Computed values

Ti2SnC MAX phase in P6_3/mmc, no. 194 | r2SCAN meta-GGA | mean interband ε2 from 800 to 2500 nm: 26
Pd6 Se1 Sn2 in P-62m, no. 189 | r2SCAN meta-GGA | mean interband ε2 from 800 to 2500 nm: 49
CeAu3Al7 in R-3c | r2SCAN meta-GGA | mean interband ε2 from 800 to 2500 nm: 29
Au2 Ge1 Sb1 in Pmmn, no. 59 | r2SCAN meta-GGA | mean interband ε2 from 800 to 2500 nm: 42
La2Cu6P3 in P-62m | r2SCAN meta-GGA | mean interband ε2 from 800 to 2500 nm: 19
As1 Pt5 Zn1 in P4/mmm, no. 123 | r2SCAN meta-GGA | mean interband ε2 from 800 to 2500 nm: 38
Al3 Er5 Ge4 Ni3 in Pmmn, no. 59 | r2SCAN meta-GGA | mean interband ε2 from 800 to 2500 nm: 28
Hf4AlC2 in Cmcm | r2SCAN meta-GGA | mean interband ε2 from 800 to 2500 nm: 22
Zr5Ru in P4/mmm | r2SCAN meta-GGA | mean interband ε2 from 800 to 2500 nm: 48
Rh2 Sb1 Ti1 in I4/mmm, no. 139 | r2SCAN meta-GGA | mean interband ε2 from 800 to 2500 nm: 26
B2 Ru5 Sc2 Sn1 in P4/mbm, no. 127 | r2SCAN meta-GGA | mean interband ε2 from 800 to 2500 nm: 35
CmNi2Pt3 in P6/mmm, no. 191 | r2SCAN meta-GGA | mean interband ε2 from 800 to 2500 nm: 50
Au3 Ba2 Ge4 Sn1 in P-4m2, no. 115 | r2SCAN meta-GGA | mean interband ε2 from 800 to 2500 nm: 39
RhPt in R-3m | r2SCAN meta-GGA | mean interband ε2 from 800 to 2500 nm: 66
Pt2 Sc2 Zn1 in Immm, no. 71 | r2SCAN meta-GGA | mean interband ε2 from 800 to 2500 nm: 28
V2WMo in P4/mmm | r2SCAN meta-GGA | mean interband ε2 from 800 to 2500 nm: 31
Bi2 Zr1 in C2/m, no. 12 | r2SCAN+rVV10 | mean interband ε2 from 800 to 2500 nm: 39
Ag1 Ga1 Sn2 Sr1 in I-4m2, no. 119 | r2SCAN meta-GGA | mean interband ε2 from 800 to 2500 nm: 30
CaNiRhAs2 in I-4m2 | r2SCAN meta-GGA | mean interband ε2 from 800 to 2500 nm: 25
CaAlSi in I41md | r2SCAN meta-GGA | mean interband ε2 from 800 to 2500 nm: 12
Ti3FeRh2 in Cmmm | r2SCAN meta-GGA | mean interband ε2 from 800 to 2500 nm: 34
Ba2SiS in Cmcm | r2SCAN+rVV10 | mean interband ε2 from 800 to 2500 nm: 5.6
Al4 Hf1 V2 in I4/mmm, no. 139 | r2SCAN meta-GGA | mean interband ε2 from 800 to 2500 nm: 31
Bi1 La1 Sn1 in Cmcm, no. 63 | r2SCAN+rVV10 | mean interband ε2 from 800 to 2500 nm: 27